DFT results

| formula | space group | case | functional | remark | result |
|---|---|---|---|---|---|
| CaF₂ (calcium fluoride) | Fm-3m, cubic | Y replacing Ca, total magnetic moment 1 μB for q = 0 and 0 μB for q = -1, metastable configuration at q = -1 | HSE | one charge is never the lowest (negative U); one charge would lose its carrier to a band; such values missed their lab check | Franck–Condon shift d_FC in charge state 0, from the geometry of charge state -1 1.48 eV; Huang–Rhys S of the final charge state 0 after a vertical transition at the geometry of charge state -1 36; effective phonon frequency ħΩ for charge state 0 in the 0/-1 configuration coordinate diagram 34 meV; effective phonon frequency ħΩ for charge state -1 in the 0/-1 configuration coordinate diagram 35 meV; full width at half maximum of the emission band at 0 K for hole capture at charge -1 0.63 eV |
| baddeleyite (zirconia) | - | vanadium replacing Zr, total magnetization (μB): 1 for q = +2, 0 for q = +1 | DD-r²SCAN | the same atoms are lower as another defect; from an extrapolated curve; such values missed their lab check | Franck–Condon shift d_FC in charge state +2, from the geometry of charge state +1 1.16 eV; Huang–Rhys S of the final charge state +2 after a vertical transition at the geometry of charge state +1 29 |
| C (carbon) | Fd-3m, cubic | pair made of As on a lattice site and a C vacancy, total magnetization (μB): 2 for q = +1, 1 for q = 0 | HSE | such values missed their lab check | Franck–Condon shift d_FC in charge state +1, from the geometry of charge state 0 0.09 eV; Huang–Rhys S of the final charge state +1 after a vertical transition at the geometry of charge state 0 0.81; effective phonon frequency ħΩ for charge state +1 in the +1/0 configuration coordinate diagram 107 meV; Franck–Condon shift d_FC in charge state 0, from the geometry of charge state +1 0.09 eV; Huang–Rhys S of the final charge state 0 after a vertical transition at the geometry of charge state +1 0.79; effective phonon frequency ħΩ for charge state 0 in the +1/0 configuration coordinate diagram 109 meV |
| 4H-silicon carbide | - | pair made of Cl replacing C and a Si vacancy, C_h–Si_k site pair, total magnetization 2 μ_B (q = +1) and 1 μ_B (q = 0) | r²SCAN | the spin is unsure; such values missed their lab check | Franck–Condon shift d_FC in charge state +1, from the geometry of charge state 0 0.28 eV; Huang–Rhys S of the final charge state +1 after a vertical transition at the geometry of charge state 0 4.5; effective phonon frequency ħΩ for charge state +1 in the +1/0 configuration coordinate diagram 51 meV; Franck–Condon shift d_FC in charge state 0, from the geometry of charge state +1 0.27 eV; Huang–Rhys S of the final charge state 0 after a vertical transition at the geometry of charge state +1 4.1; effective phonon frequency ħΩ for charge state 0 in the +1/0 configuration coordinate diagram 55 meV |
| monoclinic hafnium oxide | P2₁/c, monoclinic | pair made of W replacing Hf and a Hf vacancy, total magnetization (μB): 2 for q = +2, 1 for q = +1 | DD-r²SCAN | the same atoms are lower as another defect; the pair isn't bound at some charges; such values missed their lab check | Franck–Condon shift d_FC in charge state +2, from the geometry of charge state +1 1.49 eV; Huang–Rhys S of the final charge state +2 after a vertical transition at the geometry of charge state +1 46; effective phonon frequency ħΩ for charge state +2 in the +2/+1 configuration coordinate diagram 28 meV; Franck–Condon shift d_FC in charge state +1, from the geometry of charge state +2 1.67 eV; Huang–Rhys S of the final charge state +1 after a vertical transition at the geometry of charge state +2 51; effective phonon frequency ħΩ for charge state +1 in the +2/+1 configuration coordinate diagram 29 meV |
| HfZrO₄ (HZO) | Pc, monoclinic | Rh replacing Hf, total magnetization (μB): 0 for q = -1, 1 for q = -2 | HISS | such values missed their lab check | Franck–Condon shift d_FC in charge state -1, from the geometry of charge state -2 1.52 eV; Huang–Rhys S of the final charge state -1 after a vertical transition at the geometry of charge state -2 35; effective phonon frequency ħΩ for charge state -1 in the -1/-2 configuration coordinate diagram 40 meV; Franck–Condon shift d_FC in charge state -2, from the geometry of charge state -1 1.66 eV; Huang–Rhys S of the final charge state -2 after a vertical transition at the geometry of charge state -1 45; effective phonon frequency ħΩ for charge state -2 in the -1/-2 configuration coordinate diagram 33 meV |
| diamond cubic silicon | - | pair made of Au on a lattice site and a Li interstitial defect, total magnetization (μB): 2 for q = 0, 1 for q = -1 | HISS | the spin is unsure; such values missed their lab check | Franck–Condon shift d_FC in charge state 0, from the geometry of charge state -1 0.12 eV; Huang–Rhys S of the final charge state 0 after a vertical transition at the geometry of charge state -1 6.9; effective phonon frequency ħΩ for charge state 0 in the 0/-1 configuration coordinate diagram 18 meV; Franck–Condon shift d_FC in charge state -1, from the geometry of charge state 0 0.12 eV; Huang–Rhys S of the final charge state -1 after a vertical transition at the geometry of charge state 0 6.7; effective phonon frequency ħΩ for charge state -1 in the 0/-1 configuration coordinate diagram 18 meV |
| θ-Al2O3 | C2/m | F on O's site, on the O site with 3 Al neighbours at a mean 1.79 Å, net spin 1 μB at charge 0 and 0 μB at charge -1, in a metastable form at charge -1 | HSE | one charge is never the lowest (negative U); such values missed their lab check | Franck–Condon shift d_FC in charge state 0, from the geometry of charge state -1 1.91 eV; Huang–Rhys S of the final charge state 0 after a vertical transition at the geometry of charge state -1 43; effective phonon frequency ħΩ for charge state 0 in the 0/-1 configuration coordinate diagram 39 meV; Franck–Condon shift d_FC in charge state -1, from the geometry of charge state 0 1.52 eV; Huang–Rhys S of the final charge state -1 after a vertical transition at the geometry of charge state 0 32; effective phonon frequency ħΩ for charge state -1 in the 0/-1 configuration coordinate diagram 41 meV |
| zinc-blende ZnS | F-43m | N on S's site, net spin 1 μB at charge 0 and 0 μB at charge -1 | HISS | from an extrapolated curve; such values missed their lab check | Franck–Condon shift d_FC in charge state 0, from the geometry of charge state -1 0.77 eV |
| monoclinic gallium oxide | - | Na replacing Ga, Ga site with 6 O ligands, mean bond length 2.00 Å, net spin moment 2 μB when the charge is +2 and 1 μB when it is +1 | DD-r²SCAN | such values missed their lab check | Franck–Condon shift d_FC in charge state +2, from the geometry of charge state +1 1.17 eV; Huang–Rhys S of the final charge state +2 after a vertical transition at the geometry of charge state +1 29; effective phonon frequency ħΩ for charge state +2 in the +2/+1 configuration coordinate diagram 34 meV; Franck–Condon shift d_FC in charge state +1, from the geometry of charge state +2 1.33 eV; Huang–Rhys S of the final charge state +1 after a vertical transition at the geometry of charge state +2 30; effective phonon frequency ħΩ for charge state +1 in the +2/+1 configuration coordinate diagram 39 meV |
| w-aluminum nitride | - | C replacing Al, total magnetization (μB): 1 for q = 0, 0 for q = -1 | r²SCAN | such values missed their lab check | Franck–Condon shift d_FC in charge state 0, from the geometry of charge state -1 1.69 eV; Huang–Rhys S of the final charge state 0 after a vertical transition at the geometry of charge state -1 35; effective phonon frequency ħΩ for charge state 0 in the 0/-1 configuration coordinate diagram 45 meV; Franck–Condon shift d_FC in charge state -1, from the geometry of charge state 0 1.63 eV; Huang–Rhys S of the final charge state -1 after a vertical transition at the geometry of charge state 0 20; effective phonon frequency ħΩ for charge state -1 in the 0/-1 configuration coordinate diagram 78 meV |
| rutile tin dioxide | - | Cr replacing Sn, total magnetization (μB): 2 for q = +2, 1 for q = +1 | DD-r²SCAN | the spin is unsure; such values missed their lab check | Franck–Condon shift d_FC in charge state +2, from the geometry of charge state +1 1.27 eV; Huang–Rhys S of the final charge state +2 after a vertical transition at the geometry of charge state +1 41; effective phonon frequency ħΩ for charge state +2 in the +2/+1 configuration coordinate diagram 27 meV; Franck–Condon shift d_FC in charge state +1, from the geometry of charge state +2 1.28 eV; Huang–Rhys S of the final charge state +1 after a vertical transition at the geometry of charge state +2 40; effective phonon frequency ħΩ for charge state +1 in the +2/+1 configuration coordinate diagram 27 meV |
| rutile titanium dioxide | P4₂/mnm, tetragonal | Ir replacing Ti, total magnetization (μB): 3 for q = +2, 2 for q = +1 | HISS | depends on the cell's size; such values missed their lab check | Franck–Condon shift d_FC in charge state +2, from the geometry of charge state +1 0.89 eV; Huang–Rhys S of the final charge state +2 after a vertical transition at the geometry of charge state +1 15; effective phonon frequency ħΩ for charge state +2 in the +2/+1 configuration coordinate diagram 50 meV; Franck–Condon shift d_FC in charge state +1, from the geometry of charge state +2 0.95 eV; Huang–Rhys S of the final charge state +1 after a vertical transition at the geometry of charge state +2 17; effective phonon frequency ħΩ for charge state +1 in the +2/+1 configuration coordinate diagram 50 meV |
| bixbyite yttrium oxide | - | N replacing O, total magnetic moment 1 μB for q = +4 and 2 μB for q = +3, metastable configuration at q = +3 | HISS | it has rearranged away from the named sites; one charge is never the lowest (negative U); a lower electronic state was found; such values missed their lab check | Franck–Condon shift d_FC in charge state +4, from the geometry of charge state +3 1.12 eV; Huang–Rhys S of the final charge state +4 after a vertical transition at the geometry of charge state +3 32; effective phonon frequency ħΩ for charge state +4 in the +4/+3 configuration coordinate diagram 29 meV; Franck–Condon shift d_FC in charge state +3, from the geometry of charge state +4 1.14 eV; Huang–Rhys S of the final charge state +3 after a vertical transition at the geometry of charge state +4 32; effective phonon frequency ħΩ for charge state +3 in the +4/+3 configuration coordinate diagram 31 meV |
| Si₂N₂O (disilicon dinitride oxide) | Cmc2₁, orthorhombic | Ti replacing Si, total magnetic moment 2 μB for q = -2 and 1 μB for q = -3, metastable configuration at q = -2 | r²SCAN | one charge is never the lowest (negative U); a lower electronic state was found; such values missed their lab check | Franck–Condon shift d_FC in charge state -2, from the geometry of charge state -3 1.00 eV; Huang–Rhys S of the final charge state -2 after a vertical transition at the geometry of charge state -3 17; effective phonon frequency ħΩ for charge state -2 in the -2/-3 configuration coordinate diagram 49 meV; Franck–Condon shift d_FC in charge state -3, from the geometry of charge state -2 1.17 eV; Huang–Rhys S of the final charge state -3 after a vertical transition at the geometry of charge state -2 18; effective phonon frequency ħΩ for charge state -3 in the -2/-3 configuration coordinate diagram 57 meV |
| InGaZnO₄ (IGZO) | P2/m, monoclinic | pair made of N replacing O and a Zn vacancy, cation-ordered structure, O site coordinated by 2 Ga + 2 Zn, average distance 2.03 Å, total magnetic moment 0 μB for q = -1 and 1 μB for q = -2, metastable configuration for q = -1 | r²SCAN | one charge is never the lowest (negative U); a lower electronic state was found; such values missed their lab check | Franck–Condon shift d_FC in charge state -1, from the geometry of charge state -2 0.45 eV; Huang–Rhys S of the final charge state -1 after a vertical transition at the geometry of charge state -2 11; effective phonon frequency ħΩ for charge state -1 in the -1/-2 configuration coordinate diagram 27 meV; Franck–Condon shift d_FC in charge state -2, from the geometry of charge state -1 0.53 eV; Huang–Rhys S of the final charge state -2 after a vertical transition at the geometry of charge state -1 13; effective phonon frequency ħΩ for charge state -2 in the -1/-2 configuration coordinate diagram 30 meV |
| zinc-blende cadmium telluride | F-43m, cubic | Sb replacing Cd, total magnetization (μB): 0 for q = +1, 1 for q = 0 | r²SCAN | such values missed their lab check | Franck–Condon shift d_FC in charge state +1, from the geometry of charge state 0 0.71 eV |
| wurtzite zinc oxide | - | pair made of Cu replacing Zn and an O vacancy, total magnetization (μB): 1 for q = 0, 0 for q = -1 | HISS | one charge is never the lowest (negative U); such values missed their lab check | Franck–Condon shift d_FC in charge state 0, from the geometry of charge state -1 1.07 eV; Huang–Rhys S of the final charge state 0 after a vertical transition at the geometry of charge state -1 57; effective phonon frequency ħΩ for charge state 0 in the 0/-1 configuration coordinate diagram 16 meV; Franck–Condon shift d_FC in charge state -1, from the geometry of charge state 0 1.18 eV; Huang–Rhys S of the final charge state -1 after a vertical transition at the geometry of charge state 0 48; effective phonon frequency ħΩ for charge state -1 in the 0/-1 configuration coordinate diagram 22 meV |
| MgO (magnesium oxide) | Fm-3m, cubic | O vacancy, total magnetization (μB): 0 for q = +2, 1 for q = +1 | DD-r²SCAN | such values missed their lab check | Franck–Condon shift d_FC in charge state +2, from the geometry of charge state +1 1.30 eV; Huang–Rhys S of the final charge state +2 after a vertical transition at the geometry of charge state +1 20; effective phonon frequency ħΩ for charge state +2 in the +2/+1 configuration coordinate diagram 60 meV; Franck–Condon shift d_FC in charge state +1, from the geometry of charge state +2 1.33 eV; Huang–Rhys S of the final charge state +1 after a vertical transition at the geometry of charge state +2 20; effective phonon frequency ħΩ for charge state +1 in the +2/+1 configuration coordinate diagram 61 meV |
| hexagonal gallium nitride | - | pair made of Sn replacing Ga and a H interstitial defect, total magnetic moment 0 μB for q = +2 and 1 μB for q = +1, metastable configuration at q = +2 | r²SCAN | one charge is never the lowest (negative U); the pair isn't bound at some charges; such values missed their lab check | Franck–Condon shift d_FC in charge state +2, from the geometry of charge state +1 1.31 eV |
| zircon-type hafnium silicate | - | B replacing Si, total magnetization (μB): 1 for q = 0, 0 for q = -1 | HISS | such values missed their lab check | Franck–Condon shift d_FC in charge state 0, from the geometry of charge state -1 1.50 eV; Huang–Rhys S of the final charge state 0 after a vertical transition at the geometry of charge state -1 48; effective phonon frequency ħΩ for charge state 0 in the 0/-1 configuration coordinate diagram 27 meV; Franck–Condon shift d_FC in charge state -1, from the geometry of charge state 0 2.11 eV; Huang–Rhys S of the final charge state -1 after a vertical transition at the geometry of charge state 0 44; effective phonon frequency ħΩ for charge state -1 in the 0/-1 configuration coordinate diagram 45 meV |
| α-quartz germanium dioxide | P3₁21, trigonal | Mg replacing Ge, total magnetic moment 0 μB for q = 0 and 1 μB for q = -1, metastable configuration at q = -1 | DD-r²SCAN | it has rearranged away from the named sites; such values missed their lab check | Franck–Condon shift d_FC in charge state 0, from the geometry of charge state -1 2.74 eV |
| cubic indium oxide | - | N interstitial defect, total magnetic moment 1 μB for q = +4 and 0 μB for q = +3, metastable configuration at q = +3 | DD-r²SCAN | the same atoms are lower as another defect; such values missed their lab check | Franck–Condon shift d_FC in charge state +4, from the geometry of charge state +3 1.58 eV; Huang–Rhys S of the final charge state +4 after a vertical transition at the geometry of charge state +3 45; effective phonon frequency ħΩ for charge state +4 in the +4/+3 configuration coordinate diagram 32 meV; Franck–Condon shift d_FC in charge state +3, from the geometry of charge state +4 1.93 eV; Huang–Rhys S of the final charge state +3 after a vertical transition at the geometry of charge state +4 45; effective phonon frequency ħΩ for charge state +3 in the +4/+3 configuration coordinate diagram 41 meV |
| A-type lanthanum oxide | - | Cr replacing La, total magnetic moment 4 μB for q = -1 and 5 μB for q = -2, metastable configuration at q = -1 | r²SCAN | one charge is never the lowest (negative U); the spin is unsure; such values missed their lab check | Franck–Condon shift d_FC in charge state -1, from the geometry of charge state -2 0.99 eV; Huang–Rhys S of the final charge state -1 after a vertical transition at the geometry of charge state -2 24; effective phonon frequency ħΩ for charge state -1 in the -1/-2 configuration coordinate diagram 35 meV; Franck–Condon shift d_FC in charge state -2, from the geometry of charge state -1 0.79 eV; Huang–Rhys S of the final charge state -2 after a vertical transition at the geometry of charge state -1 22; effective phonon frequency ħΩ for charge state -2 in the -1/-2 configuration coordinate diagram 29 meV |
| zinc-blende GeSi | F-43m | Mn on Ge's site | HSE | unreliable, as a larger cell changes the relaxation energy greatly; this method missed its lab check on levels | relaxation energy for electron capture in charge state 0 0.16 eV |
| c-boron nitride | - | N vacancy, total magnetization (μB): 1 for q = +2, 0 for q = +1 | HSE | such values missed their lab check | Franck–Condon shift d_FC in charge state +2, from the geometry of charge state +1 1.09 eV; Huang–Rhys S of the final charge state +2 after a vertical transition at the geometry of charge state +1 12; effective phonon frequency ħΩ for charge state +2 in the +2/+1 configuration coordinate diagram 86 meV; Franck–Condon shift d_FC in charge state +1, from the geometry of charge state +2 1.03 eV; Huang–Rhys S of the final charge state +1 after a vertical transition at the geometry of charge state +2 11; effective phonon frequency ħΩ for charge state +1 in the +2/+1 configuration coordinate diagram 86 meV |
| wurtzite beryllium oxide | - | O vacancy, total magnetization (μB): 0 for q = +2, 1 for q = +1 | HISS | such values missed their lab check | Franck–Condon shift d_FC in charge state +2, from the geometry of charge state +1 2.12 eV; Huang–Rhys S of the final charge state +2 after a vertical transition at the geometry of charge state +1 31; effective phonon frequency ħΩ for charge state +2 in the +2/+1 configuration coordinate diagram 63 meV; Franck–Condon shift d_FC in charge state +1, from the geometry of charge state +2 2.09 eV; Huang–Rhys S of the final charge state +1 after a vertical transition at the geometry of charge state +2 26; effective phonon frequency ħΩ for charge state +1 in the +2/+1 configuration coordinate diagram 73 meV |
| ZrSiO4 | I41/amd | vacancy of Zr, net spin 1 μB at charge -3 and 0 μB at charge -4 | HISS | one charge is never the lowest (negative U); such values missed their lab check | Franck–Condon shift d_FC in charge state -3, from the geometry of charge state -4 1.49 eV; Huang–Rhys S of the final charge state -3 after a vertical transition at the geometry of charge state -4 29; effective phonon frequency ħΩ for charge state -3 in the -3/-4 configuration coordinate diagram 46 meV; Franck–Condon shift d_FC in charge state -4, from the geometry of charge state -3 1.71 eV; Huang–Rhys S of the final charge state -4 after a vertical transition at the geometry of charge state -3 29; effective phonon frequency ħΩ for charge state -4 in the -3/-4 configuration coordinate diagram 55 meV |
| ZB indium phosphide | - | Rh replacing In, total magnetization (μB): 2 for q = 0, 3 for q = -1 | HISS | the spin is unsure; such values missed their lab check | Franck–Condon shift d_FC in charge state 0, from the geometry of charge state -1 0.23 eV; Huang–Rhys S of the final charge state 0 after a vertical transition at the geometry of charge state -1 13; effective phonon frequency ħΩ for charge state 0 in the 0/-1 configuration coordinate diagram 17 meV; Franck–Condon shift d_FC in charge state -1, from the geometry of charge state 0 0.24 eV; Huang–Rhys S of the final charge state -1 after a vertical transition at the geometry of charge state 0 13; effective phonon frequency ħΩ for charge state -1 in the 0/-1 configuration coordinate diagram 17 meV |